First-principles data

DFT-PBEsol gives the (100) surface of rutile VO2 (P42/mnm) (9.2 Å film) a near-Fermi-level density of states (DOS, window half-width ≈ 0.2 eV) of 0.420 states/eV per atom, a degree of spin polarisation around E_F of 91.48 % and a max. atomic spin moment m_s of 1.318 μB.
DFT (LDA) gives a 2D sheet of PdTa2S3Se3 (remark: doubtful) a work function φ of 5.63 eV.
DFT-r2SCAN predicts that carbon at the nitrogen position in rhombohedral Li5NCl2 (R-3m) (1 in 4) (remark: doubtful) has a substitutional energy of 3.92 eV.
When NbS2 (P63/mmc) is measured, the band gap is 0 eV (2H, a metal, no gap). WC gives hexagonal NbS2 (P63/mmc) a calculated E_gap of 0.00 eV.
PBE+D3(BJ) gives hexagonal TiSSe (P63mc) an average volume per atom of 19.7 Å³/atom.
PBE+D3(BJ) gives a 2D sheet of trigonal NbNBr (P3m1) (2 layers) an energy of cleavage of 0.53 J m⁻².
DFT-PBEsol gives orthorhombic PtPdGeSi (Pmc21) a bulk modulus B of 167 GPa.
In the lab, ZrO2 (phase not stated) shows an electron affinity of 2.07 eV. DFT-PBEsol gives the (010) surface of baddeleyite (ZrO2) (5.2 Å film) an electron affinity χ of 1.58 eV.
In experiments on TiO2 (rutile, P42/mnm), the electron affinity is 4 eV (single crystal, derived from Au barrier height, assuming effective mass 9 m0, Au Schottky barrier). DFT (LDA) gives the TiO2-II (010) surface (8.1 Å film) an electron affinity χ of 4.86 eV.
DFT-r2SCAN predicts that a neutral arsenic-on-aluminum antisite defect (site 4 of 4) in monoclinic Ga2Al4PAs5 (Cm) (36-atom cell, from the pure elements) (remark: doubtful: it includes the strain energy of another functional's geometry) has a formation enthalpy of 2.78 eV.
MACE-MPA-0 (machine-learned potential) predicts that rhombohedral InBP2 (R3m) has a G_H of 22.46 GPa, an E_VRH of 61.01 GPa, an elastic stiffness constant C11 of 84.29 GPa, an elastic stiffness constant C12 of 42.12 GPa, an elastic stiffness constant C13 of 76.16 GPa and an elastic stiffness constant C33 of 180.0 GPa.
PBE+D3(BJ) gives a 2D sheet of rhombohedral Sb2SeTe2 (R3m) (2 layers) a CBM effective mass of 0.10 mₑ.